Relaxed structures from a DFT study of the reaction C=C + HCl → C(Cl)-CH of one molecule with one C=C bond in hydrogenated amorphous carbon (a-C:H) with 36% H (modelled as C96H54)

They can include metastable forms, forms that only their symmetry keeps from distorting, and reference structures, such as a clean host or a free molecule. Many lattices were held, and may come from another functional. Learned potentials proposed many of the starting structures, and made any amorphous part.

A cell of the film with the gas or its products, at a minimum along the reaction's path (96 C, 1 Cl and 55 H atoms), relaxed in r2SCAN+rVV10:
152
Lattice="10.3163 0.1272 0.0438 0.1271 10.4999 -0.0639 0.0438 -0.0637 10.2282" pbc="T T T"
C 4.477 6.569 0.022
C 3.784 0.284 0.103
C 6.382 8.487 0.098
C 5.04 4.07 0.237
C 8.243 10.005 0.172
C 9.707 10.346 0.267
H 9.651 0.92 0.478
H 6.426 1.578 0.544
H 3.907 7.371 0.495
C 0.976 8.348 0.767
H 3.848 2.523 0.946
H 8.82 2.889 0.921
C 2.266 9.158 0.868
C 4.753 0.336 1.04
C 4.49 5.379 0.963
C 8.831 6.71 1.06
C 7.807 5.538 1.22
C 5.639 1.562 1.296
C 4.83 2.885 1.26
C 2.993 5.163 1.287
C 10.19 6.262 1.42
C 6.558 6.399 1.421
C 0.981 6.911 1.403
H 0.29 1.691 1.535
C 10.224 9.528 1.485
C 6.493 8.966 1.572
C 7.793 9.9 1.625
H 7.249 2.984 1.67
H 0.283 4.028 1.687
C 5.148 9.639 1.807
C 8.314 3.053 1.878
C 5.359 5.791 2.065
C 2.192 6.326 2.068
C 10.045 4.983 2.197
C 6.934 7.637 2.248
C 8.445 7.612 2.208
C 8.922 9.017 2.187
C 2.718 9.509 2.218
H 2.352 3.217 2.298
C 8.49 4.546 2.305
H 2.896 7.133 2.255
C 3.064 4.044 2.429
H 4.866 6.683 2.431
C 4.11 9.095 2.449
C 10.256 1.452 2.549
C 7.603 0.647 2.649
C 6.27 1.311 2.633
C 4.478 3.486 2.637
C 0.457 10.336 2.626
C 8.719 1.84 2.798
H 4.295 8.207 3.034
H 8.814 7.142 3.121
C 1.853 10.049 3.079
H 0.52 1.896 3.229
C 5.283 4.777 3.218
H 8.988 9.236 3.249
H 6.568 7.536 3.267
C 0.359 5.164 3.513
C 1.767 5.753 3.464
H 7.684 0.15 3.618
H 10.213 10.188 3.572
C 5.612 1.586 3.776
C 4.445 2.467 3.756
C 2.841 4.748 3.786
C 8.001 4.672 3.797
H 4.064 6.474 3.801
H 10.06 6.107 3.95
C 4.194 5.443 4.116
H 8.19 5.704 4.081
H 6.419 3.345 4.249
C 6.476 4.422 4.193
H 1.769 6.581 4.173
C 8.675 2.227 4.323
C 0.135 3.989 4.38
C 2.189 10.244 4.532
H 3.124 0.016 4.646
C 8.984 3.745 4.624
H 3.424 7.908 4.581
H 9.501 1.65 4.766
C 3.56 2.593 4.764
C 2.561 3.716 4.87
H 1.502 0.6 4.986
C 1.129 3.312 4.958
H 6.431 0.12 5.076
C 6.252 1.188 5.086
Cl 5.531 8.68 5.052
C 7.508 1.959 5.298
H 9.225 6.479 5.436
H 6.458 7.781 5.417
C 2.774 7.977 5.431
H 7.856 9.452 5.432
C 4.734 5.502 5.51
H 9.392 8.588 5.532
C 1.972 9.064 5.462
H 3.602 1.913 5.614
H 0.911 2.452 5.592
C 5.955 4.918 5.609
H 2.782 4.196 5.843
H 5.589 1.382 5.935
C 8.723 3.81 6.137
C 8.345 6.383 6.062
C 8.461 8.806 6.069
H 1.267 9.2 6.28
C 7.679 2.738 6.362
C 7.752 7.516 6.447
H 1.018 5.438 6.504
C 2.988 7.033 6.51
C 3.976 6.074 6.625
H 9.652 3.563 6.66
C 8.152 5.11 6.771
C 6.626 4.728 6.986
C 0.905 6.181 7.291
H 5.828 8.007 7.338
C 6.811 3.269 7.381
C 8.696 9.455 7.42
H 8.696 10.55 7.367
C 1.907 7.111 7.515
C 6.825 7.71 7.671
H 4.034 4.312 7.775
H 9.659 9.135 7.813
C 4.293 5.374 7.95
H 2.567 9.957 7.989
C 8.91 5.439 8.084
C 10.076 6.382 8.097
C 5.884 5.306 8.243
H 3.817 8.786 8.299
C 7.53 8.948 8.293
H 6.795 9.764 8.32
H 9.306 4.483 8.451
C 1.828 8.037 8.566
C 6.643 3.032 8.683
C 6.628 6.54 8.722
C 2.839 9.132 8.67
H 6.951 2.091 9.13
C 7.978 6.024 9.139
C 10.007 7.278 9.16
C 3.618 5.778 9.252
C 6.283 4.253 9.499
H 1.968 4.388 9.51
C 0.796 7.913 9.508
H 3.732 1.055 9.627
H 10.316 10.075 9.585
H 4.342 3.734 9.722
C 7.838 8.612 9.735
H 5.758 9.089 9.778
H 7.62 0.221 9.912
H 8.415 4.082 9.931
C 8.696 7.226 9.868
C 2.693 5.059 9.971
C 7.661 4.851 10.075
C 6.003 6.968 10.148
C 2.997 9.633 10.06

A cell of the film with the gas or its products, at a minimum along the reaction's path (96 C, 1 Cl and 55 H atoms), relaxed in r2SCAN+rVV10:
152
Lattice="10.3163 0.1272 0.0438 0.1271 10.4999 -0.0639 0.0438 -0.0637 10.2282" pbc="T T T"
C 4.486 6.559 0.02
C 3.798 0.269 0.117
C 6.383 8.483 0.098
C 5.052 4.061 0.234
C 8.246 10.002 0.163
C 9.712 10.338 0.257
H 9.66 0.913 0.465
H 6.432 1.567 0.542
H 3.909 7.357 0.494
C 0.985 8.342 0.766
H 3.86 2.518 0.946
H 8.828 2.889 0.913
C 2.277 9.146 0.878
C 4.501 5.369 0.96
C 4.761 0.336 1.06
C 8.834 6.712 1.06
C 7.813 5.539 1.221
C 5.651 1.557 1.301
C 4.843 2.88 1.261
C 3.003 5.152 1.282
C 10.194 6.262 1.417
C 6.564 6.397 1.429
C 0.987 6.906 1.4
H 0.299 1.689 1.52
C 10.23 9.524 1.477
C 6.502 8.963 1.575
C 7.803 9.899 1.619
H 7.259 2.983 1.665
H 0.29 4.028 1.675
C 5.161 9.635 1.819
C 8.324 3.053 1.871
C 5.368 5.781 2.063
C 2.2 6.316 2.061
C 10.052 4.98 2.191
H 2.904 7.122 2.245
C 8.45 7.612 2.211
C 8.929 9.015 2.183
C 2.723 9.495 2.232
H 2.364 3.209 2.3
C 8.499 4.545 2.301
C 6.937 7.638 2.262
C 3.076 4.036 2.429
H 4.867 6.668 2.429
C 10.269 1.453 2.537
C 4.12 9.081 2.465
C 7.62 0.648 2.645
C 6.287 1.309 2.635
C 4.491 3.48 2.637
C 0.461 10.334 2.615
C 8.734 1.843 2.792
H 4.298 8.137 2.969
H 8.822 7.143 3.123
C 1.851 10.038 3.085
H 0.537 1.897 3.215
C 5.296 4.77 3.219
H 8.996 9.235 3.244
H 6.579 7.546 3.293
C 0.371 5.16 3.506
C 1.778 5.747 3.457
H 7.709 0.151 3.614
H 10.211 10.194 3.559
C 5.631 1.585 3.78
C 4.461 2.462 3.758
C 2.854 4.743 3.783
C 8.015 4.673 3.793
H 4.081 6.467 3.802
H 10.072 6.1 3.949
C 4.208 5.436 4.116
H 8.198 5.703 4.08
C 6.491 4.419 4.192
H 1.777 6.575 4.164
H 4.997 9.451 4.166
C 8.695 2.234 4.318
H 6.436 3.344 4.25
C 0.15 3.986 4.373
C 2.144 10.231 4.548
C 9.001 3.749 4.62
H 3.395 7.871 4.558
H 3.059 0.06 4.703
H 9.52 1.654 4.758
C 3.575 2.588 4.766
C 2.574 3.711 4.867
H 1.406 0.557 4.991
C 1.142 3.306 4.951
H 6.5 0.142 5.084
C 6.286 1.202 5.087
Cl 5.439 8.833 5.235
C 7.534 1.974 5.295
H 9.231 6.491 5.431
C 2.762 7.953 5.421
H 7.826 9.432 5.402
C 4.749 5.494 5.509
H 9.371 8.594 5.514
C 1.956 9.038 5.466
H 3.621 1.913 5.619
H 0.922 2.449 5.588
C 5.97 4.913 5.609
H 2.793 4.191 5.84
H 5.623 1.379 5.94
C 8.345 6.39 6.046
C 8.436 8.803 6.047
C 8.746 3.819 6.136
H 1.273 9.168 6.302
C 7.709 2.744 6.363
C 7.763 7.51 6.444
H 1.022 5.429 6.509
C 2.993 7.017 6.507
C 3.987 6.065 6.622
H 9.679 3.578 6.656
C 8.17 5.117 6.77
C 6.644 4.726 6.983
C 0.913 6.17 7.297
H 5.819 7.977 7.32
H 8.537 0.059 7.409
C 6.835 3.269 7.381
C 8.67 9.463 7.397
C 1.918 7.098 7.518
C 6.825 7.702 7.649
H 4.045 4.305 7.769
H 9.637 9.148 7.787
C 4.305 5.366 7.947
H 2.612 9.933 7.993
C 8.918 5.434 8.084
C 10.083 6.377 8.1
C 5.895 5.299 8.24
H 3.845 8.749 8.326
C 7.515 8.946 8.279
H 6.774 9.757 8.317
H 9.315 4.481 8.463
C 1.844 8.023 8.57
C 6.665 3.029 8.683
C 6.633 6.537 8.715
C 2.865 9.109 8.682
H 6.984 2.092 9.13
C 7.984 6.024 9.136
C 3.628 5.767 9.248
C 10.013 7.279 9.158
C 6.295 4.248 9.498
H 1.978 4.376 9.506
C 0.806 7.909 9.507
H 3.758 1.031 9.628
H 10.318 10.063 9.574
H 4.355 3.723 9.719
C 7.836 8.611 9.725
H 5.757 9.085 9.782
H 7.626 0.221 9.905
H 8.424 4.088 9.934
C 8.699 7.227 9.864
C 2.704 5.046 9.967
C 7.667 4.854 10.075
C 6.008 6.964 10.146
C 3.015 9.615 10.072

A cell of the film after the reaction (96 C, 1 Cl and 55 H atoms), relaxed in r2SCAN+rVV10:
152
Lattice="10.3163 0.1272 0.0438 0.1271 10.4999 -0.0639 0.0438 -0.0637 10.2282" pbc="T T T"
C 4.458 6.546 0.023
C 3.799 0.258 0.144
C 5.054 4.055 0.231
C 6.342 8.467 0.17
C 8.209 10.005 0.221
C 9.68 10.331 0.293
H 9.638 0.904 0.498
H 3.877 7.341 0.495
H 6.412 1.54 0.559
C 0.976 8.346 0.756
H 3.856 2.51 0.94
H 8.855 2.826 0.854
C 2.276 9.135 0.884
C 4.482 5.356 0.956
C 8.831 6.707 1.018
C 4.752 0.305 1.096
C 7.817 5.519 1.161
C 5.638 1.538 1.326
C 4.836 2.869 1.265
C 2.985 5.139 1.278
C 10.195 6.249 1.36
C 6.558 6.363 1.399
C 0.985 6.899 1.361
H 0.308 1.672 1.527
C 10.22 9.513 1.498
H 7.273 2.939 1.576
H 0.316 4.021 1.643
C 6.489 8.929 1.64
C 7.787 9.872 1.676
C 8.334 3.01 1.8
C 5.148 9.609 1.885
C 2.193 6.317 2.04
C 10.057 4.968 2.139
C 5.353 5.772 2.052
C 8.5 4.501 2.216
H 2.903 7.121 2.22
C 8.456 7.577 2.195
C 8.927 8.986 2.21
C 2.721 9.475 2.244
H 2.341 3.204 2.304
C 6.947 7.577 2.257
C 3.054 4.032 2.426
H 4.869 6.676 2.41
C 10.263 1.441 2.54
C 4.11 9.074 2.537
C 4.469 3.478 2.636
C 0.459 10.329 2.63
C 7.61 0.63 2.679
C 6.277 1.302 2.66
C 8.725 1.827 2.773
H 8.848 7.092 3.088
C 1.857 10.051 3.082
H 0.522 1.888 3.222
C 5.269 4.772 3.207
H 4.286 8.217 3.179
H 6.596 7.427 3.27
H 9.005 9.183 3.278
C 1.763 5.763 3.441
C 0.357 5.165 3.469
H 10.214 10.191 3.579
H 7.704 0.155 3.659
C 8.013 4.634 3.695
C 5.614 1.588 3.797
C 4.443 2.467 3.764
C 2.832 4.753 3.774
H 4.048 6.49 3.814
H 8.261 5.656 3.896
H 10.049 6.096 3.918
C 6.472 4.408 4.149
C 4.183 5.449 4.108
H 1.773 6.598 4.147
H 6.425 3.333 4.193
C 8.679 2.241 4.297
C 0.136 3.988 4.329
C 2.244 10.257 4.524
H 3.173 0.043 4.608
C 8.986 3.758 4.56
H 9.504 1.663 4.742
C 3.556 2.605 4.77
C 1.119 3.315 4.928
C 2.55 3.725 4.862
H 1.543 0.585 5.02
H 7.333 6.274 4.996
H 3.982 8.286 5.031
H 6.44 0.14 5.13
C 6.26 1.21 5.112
Cl 6.303 8.485 5.216
C 7.521 1.995 5.286
H 9.009 6.677 5.38
C 2.063 9.023 5.365
H 8.849 9.121 5.424
C 4.723 5.481 5.503
H 3.599 1.936 5.628
H 0.889 2.458 5.563
C 5.928 4.875 5.594
C 3.051 8.121 5.553
H 2.758 4.21 5.835
C 8.02 6.462 5.797
H 1.106 8.889 5.871
H 5.606 1.435 5.96
C 8.703 3.912 6.064
C 7.698 2.807 6.324
C 7.507 7.737 6.409
C 8.661 8.745 6.437
H 0.998 5.497 6.457
C 3.062 7.07 6.547
H 9.634 3.719 6.603
C 3.987 6.051 6.639
C 8.088 5.237 6.687
H 9.561 8.22 6.754
H 7.617 0.118 7.029
C 6.611 4.75 6.969
C 0.892 6.242 7.242
C 6.844 3.305 7.364
C 8.268 9.784 7.438
C 1.919 7.144 7.491
H 5.643 8.005 7.451
C 6.674 7.798 7.738
H 4.039 4.269 7.779
C 4.279 5.336 7.949
C 8.856 5.564 7.974
C 10.042 6.479 8.022
H 2.524 10.013 8.03
H 9.128 10.212 7.96
C 5.865 5.313 8.234
H 9.259 4.602 8.312
H 3.8 8.854 8.274
C 7.305 9.059 8.381
C 1.822 8.07 8.546
H 6.513 9.788 8.57
C 6.658 3.041 8.658
C 6.581 6.57 8.73
C 2.824 9.169 8.678
H 6.966 2.098 9.103
C 7.952 6.078 9.089
C 9.975 7.351 9.112
C 3.606 5.747 9.246
H 1.97 4.343 9.504
C 6.293 4.257 9.476
C 0.781 7.951 9.483
H 10.273 10.05 9.604
H 3.769 1.031 9.667
H 4.361 3.708 9.714
H 8.448 4.119 9.834
C 8.667 7.267 9.834
C 7.774 8.643 9.762
H 5.677 9.055 9.898
H 7.592 0.247 9.998
C 7.678 4.87 10.007
C 2.685 5.025 9.965
C 3.005 9.622 10.083
C 5.982 6.949 10.173

A cell of the film after the gas was taken out (96 C and 54 H atoms), relaxed in r2SCAN+rVV10:
150
Lattice="10.3163 0.1272 0.0438 0.1271 10.4999 -0.0639 0.0438 -0.0637 10.2282" pbc="T T T"
C 4.476 6.562 0.035
C 3.794 0.289 0.103
C 6.385 8.479 0.095
C 8.248 10.004 0.14
C 9.715 10.348 0.241
C 5.047 4.066 0.261
H 9.655 0.923 0.45
H 3.902 7.366 0.501
H 6.418 1.592 0.554
C 0.992 8.35 0.754
H 8.832 2.89 0.922
C 2.294 9.148 0.863
C 4.759 0.331 1.041
H 3.837 2.533 0.974
C 4.495 5.381 0.985
C 8.834 6.719 1.057
C 7.811 5.545 1.226
C 5.633 1.567 1.308
C 4.824 2.89 1.284
C 2.995 5.171 1.315
C 10.195 6.272 1.425
C 6.561 6.404 1.444
C 0.988 6.92 1.406
H 0.284 1.695 1.527
C 10.241 9.536 1.466
C 6.509 8.969 1.567
C 7.801 9.905 1.601
H 7.258 2.989 1.664
H 0.296 4.044 1.706
C 5.167 9.634 1.817
C 8.322 3.054 1.877
C 5.361 5.801 2.088
C 2.196 6.341 2.09
C 10.051 4.996 2.213
C 8.455 7.625 2.208
C 8.936 9.03 2.168
C 2.75 9.496 2.215
H 2.347 3.239 2.336
C 8.496 4.548 2.31
H 2.901 7.148 2.277
C 6.942 7.654 2.267
H 4.861 6.694 2.449
C 10.258 1.455 2.543
C 3.064 4.062 2.461
C 4.144 9.104 2.501
C 7.601 0.647 2.639
C 6.266 1.314 2.638
C 0.483 10.344 2.614
C 4.476 3.5 2.662
C 8.719 1.834 2.795
H 8.831 7.156 3.118
C 1.89 10.072 3.058
H 0.517 1.907 3.221
C 5.285 4.791 3.244
H 4.328 8.27 3.173
H 9.001 9.264 3.225
H 6.581 7.578 3.303
C 0.358 5.176 3.537
C 1.769 5.778 3.495
H 7.688 0.139 3.603
H 10.251 10.183 3.564
C 5.601 1.589 3.779
C 4.444 2.48 3.775
C 8.004 4.663 3.801
C 2.846 4.771 3.818
H 4.06 6.507 3.861
H 10.053 6.11 3.983
H 8.194 5.689 4.092
H 6.421 3.338 4.245
C 6.482 4.415 4.205
C 4.204 5.466 4.153
H 1.783 6.611 4.202
C 8.672 2.207 4.323
C 0.134 3.986 4.391
C 2.305 10.257 4.5
H 3.223 0.076 4.571
C 8.981 3.728 4.627
H 9.504 1.633 4.761
C 3.566 2.613 4.79
C 2.563 3.734 4.896
H 6.336 0.067 5.048
H 1.586 0.552 5.035
C 1.133 3.313 4.968
C 6.22 1.151 5.084
H 4.189 8.384 5.211
H 8.916 8.68 5.219
C 7.503 1.909 5.304
C 2.174 8.993 5.299
H 9.143 6.522 5.416
C 4.764 5.498 5.545
H 7.308 9.361 5.511
H 3.604 1.933 5.638
H 0.921 2.441 5.588
C 5.971 4.892 5.63
C 3.195 8.16 5.603
H 1.179 8.749 5.679
H 5.565 1.367 5.933
H 2.774 4.211 5.872
C 8.116 8.782 5.96
C 8.713 3.785 6.139
C 8.28 6.372 6.054
C 7.665 2.707 6.36
C 7.616 7.454 6.429
H 1.059 5.443 6.493
C 3.11 7.079 6.571
H 9.638 3.519 6.662
C 4.02 6.047 6.679
C 8.161 5.093 6.783
C 6.636 4.696 7.008
C 0.938 6.195 7.268
H 5.725 7.968 7.335
C 8.567 9.401 7.278
H 8.623 10.496 7.256
C 6.817 3.237 7.399
C 1.936 7.14 7.481
H 9.554 9.008 7.535
C 6.733 7.67 7.656
H 4.029 4.255 7.813
C 4.291 5.317 7.982
H 2.479 10.028 8.011
C 8.928 5.434 8.078
C 10.096 6.388 8.073
H 3.783 8.895 8.232
C 5.886 5.265 8.269
C 7.476 8.917 8.254
H 6.748 9.738 8.307
H 9.335 4.49 8.469
C 1.827 8.068 8.537
C 6.658 3.005 8.705
C 6.606 6.518 8.728
C 2.808 9.189 8.652
C 7.983 6.024 9.129
C 10.019 7.281 9.142
H 6.967 2.065 9.153
C 3.618 5.753 9.273
C 6.296 4.234 9.517
H 1.973 4.364 9.55
C 0.806 7.924 9.488
H 3.738 1.07 9.64
H 10.322 10.074 9.556
H 4.351 3.731 9.744
C 7.834 8.605 9.703
H 5.752 9.078 9.784
H 7.628 0.222 9.878
H 8.431 4.092 9.942
C 8.701 7.226 9.852
C 2.691 5.049 10.002
C 7.67 4.854 10.079
C 3.005 9.642 10.054
C 6.002 6.959 10.159
